Within r2SCAN, cubic Ta$_{3}$CoAl$_{2}$C (Fd-3m) is found to have a density of 11.56 g/cm³, an energy above competing phases of -44 meV/atom, a cohesive energy of 6.81 eV/atom and a states at Fermi level of 0.38 per eV per atom.
the orthorhombic La$_{2}$Pd$_{4}$Al$_{3}$ (130) surface (Cmce) was studied in PBEsol, where its surface energy equals 1.28 J/m2.
Within r2SCAN, the tetragonal Mg$_{4}$In$_{2}$N (112) surface (I4$_{1}$/amd) is found to have a work function of 3.55 eV.
Within r2SCAN, La4Mg3In (Fmm2) (no spin) is found to have a volume of 31.1 Å³/atom.
Within r2SCAN+rVV10, the (100) surface of GdBiCr2O8 (I-4m2) is found to have a work function of 5.21 eV.
Within r2SCAN, orthorhombic Ca$_{2}$BiO$_{2}$(AsO$_{4}$) (Cmc2$_{1}$) is found to have a density of 5.20 g/cm³, an energy above competing phases of -28 meV/atom and a cohesive energy of 4.92 eV/atom.
Within r2SCAN+rVV10, the monoclinic Ni$_{2}$TiTe$_{3}$ (10-1) surface (P2$_{1}$/m) is found to have a surface energy of 0.21 J/m2.
Within HSE06, orthorhombic Cu$_{2}$CdSnTe$_{2}$Se$_{2}$ (Fmm2) is found to have a theoretical band gap of 0.45 eV.
monoclinic ScNb$_{3}$O$_{9}$ (C2/c) was studied in r2SCAN, where its density equals 3.28 g/cm³, its energy above competing phases equals 148 meV/atom and its cohesive energy equals 6.72 eV/atom.
Within HSE06, tetragonal ordered Cd$_{0.2}$Zn$_{0.8}$Te (I-4) is found to have a theoretical band gap of 2.13 eV.
Within r2SCAN+U, monoclinic Mn$_{2}$O(BO$_{3}$) (P2$_{1}$/c) is found to have a density of 4.25 g/cm³ and an energy above competing phases of -9 meV/atom.
Within r2SCAN+rVV10, monoclinic Ba$_{2}$CaAs$_{2}$ (P2$_{1}$/c) is found to have a formation energy of -1.38 eV/atom.
orthorhombic Co$_{4}$Ir$_{5}$ (Immm) was studied in r2SCAN, where its formation energy equals 0.07 eV/atom.
Within r2SCAN, the hexagonal VCrB$_{4}$ (10-13) surface (P6/mmm) is found to have a surface energy of 2.50 J/m2.
Within PBEsol, NdMg5Ni (Cmcm) is found to have a density of 3.59 g/cm³, an energy above competing phases of 6 meV/atom and a states at Fermi level of 0.45 per eV per atom.
Within LDA, cubic ordered Hg$_{0.25}$Zn$_{0.75}$Se (P-43m) is found to have a net magnetic moment of 0.00 μB/atom.